Calculated properties

Mg2SnSiO6 [R3], +3.6% uniaxial strain along [0001] by rigid-ion Morse (force field) => volume 10.6 Å³ per atom